Simulation summary

rev-vdW-DF2 gives the band of the scissor of NH2 bonded to Si (one mode per cell) at the reacting site after the step N-H* + SiH3(NiPr2) → N-SiH3* + HNiPr2 on β-Si3N4(0001) with NH2 and NH coverages of 6.0 and 6.0 nm⁻² (1.5 nm² per periodic cell) (remark: not checked against measurements; the product may have lower forms) an out-of-plane IR intensity per cell of 26 km/mol.
r²SCAN+rVV10 predicts that the band of the bend of GeH bonded to Ge and two Si (4 modes per cell) at the reacting site after the step Cl* + H* → HCl(g) (with one atom from each of two neighbouring top atoms that aren't dimerised (GeH-Cl and GeH-H); each site atom also has an outer H) on Si (001) (2×1 phase, H-capped elsewhere) (2.4 nm² per periodic cell) (remark: not checked against measurements; this method's intensities are noisy on Si and Ge, and weak ones by twofold or more; the product may have lower forms) has an out-of-plane IR intensity per cell of 0.3 km/mol.
r²SCAN+rVV10 predicts that the band of the O-H stretch of hydrogen-bonded OH bonded to Si (the 3rd highest in wavenumber of 3 such; one mode per cell) at the reacting site before the step O-H* + O-Hf(C5H5)(NMe2)2* → (O)2Hf(C5H5)(NMe2)* + HNMe2 (earlier: HfCp(NMe2)3 binds at O-H and loses NMe2 as HNMe2) on amorphous SiO2 with 4.1 OH per nm² (1.5 nm² cell) (remark: not checked against measurements; one small patch, and a learned potential made the glass) has an out-of-plane IR intensity per cell of 380 km/mol.
r²SCAN+rVV10 gives the band of the symmetric Si-C stretch of CH3 bonded to Si (one mode per cell) at the reacting site after the step Si-H* + SiMe3(NMe2) → Si-SiMe3* + HNMe2 on Si0.5Ge0.5(100)-(2×1):H (one H bonded to each dimer atom) (1.2 nm² per periodic cell) (remark: not checked against measurements; this method's intensities are noisy on Si and Ge, and weak ones by twofold or more; one random arrangement of the alloy; the product may have lower forms) an out-of-plane IR intensity per cell of 4.3 km/mol.
r²SCAN+rVV10 predicts that the band of the Hf-O stretch of OH bonded to Hf (one mode per cell) at the reacting site before the step (O)2HfCl2* + H2O → (O)2HfCl(OH)* + HCl (earlier: HfCl4 binds at O-H and loses Cl as HCl, then the grafted group loses Cl as HCl to another O-H) on hydroxylated monoclinic HfO2(-111) with terminal and bridging OH densities of 2.3 and 2.3 nm⁻² respectively (1.3 nm² per periodic cell) (remark: not checked against measurements) has an out-of-plane IR intensity per cell of 37 km/mol.
rev-vdW-DF2 predicts that the band of the Si-H stretch of SiH bonded to three C (4 modes per cell) at the reacting site before the step Si-H* + SiMe3(NMe2) → Si-SiMe3* + HNMe2 on H/4H-SiC(0001) (1 ML, Si on-top sites) (1.0 nm² per periodic cell) (remark: not checked against measurements) has an out-of-plane IR intensity per cell of 59 km/mol.
DFT-PBEsol predicts that the band of the wag of NH2 bonded to Al and N (one mode per cell) at the reacting site after the step N2H4(g) → N2H3* + H* (at two bonded surface atoms (bare Al and bare N)) on clean AlN(10-10) (1.2 nm² per periodic cell) (remark: not checked against measurements; the product may have lower forms; rough, from few k-points) has an infrared intensity per cell, sum of the two in-plane polarizations of 55 km/mol.
DFT-PBEsol gives the band of the bend of OH bonded to two Al (the 3rd highest in wavenumber of 4 such; 4 modes per cell) at the reacting site after the step O-H* + O-MoF5* → (O)2MoF4* + HF (earlier: MoF6 binds at O-H and loses F as HF) on hydroxylated α-Al2O3(0001), with 15.3 bridging OH per nm² (1.4 nm² cell) (remark: not checked against measurements; the product may have lower forms) an out-of-plane IR intensity per cell of 100 km/mol.
DFT-PBEsol gives the band of the bend of OH bonded to two Zr (the higher in wavenumber of 2 such; 4 modes per cell) at the reacting site before the step O-H* + MoO2Cl2 → O-MoO2Cl* + HCl on hydroxylated m-ZrO2(-111) with 4.5 bridging OH/nm² (1.3 nm² per periodic cell) (remark: not checked against measurements; rough, from few k-points) an infrared intensity per cell, sum of the two in-plane polarizations of 590 km/mol.
r²SCAN+rVV10 predicts that the band of the bend of SiH bonded to two Ge (the higher in wavenumber of 2 such; one mode per cell) at the reacting site after the step H* + H* → H2(g) (with both atoms from the first of two neighbouring top atoms that aren't dimerised (SiH-H and SiH-H); each site atom also has an outer H) on H-covered Ge(001)-2×1, with its top layer of Si (2.6 nm² per periodic cell) (remark: not checked against measurements; this method's intensities are noisy on Si and Ge, and weak ones by twofold or more; the product may have lower forms) has an out-of-plane IR intensity per cell of 0.3 km/mol.
DFT-PBEsol gives the band of the symmetric Mo-O stretch of O bonded to Mo (one mode per cell) at the reacting site after the step C-H* + MoO2Cl2 → C-MoO2Cl* + HCl on diamond(111) with 1 ML of H (one on each surface C atom) (0.9 nm² per periodic cell) (remark: not checked against measurements; the product may have lower forms; rough, from few k-points) an infrared intensity per cell, sum of the two in-plane polarizations of 85 km/mol.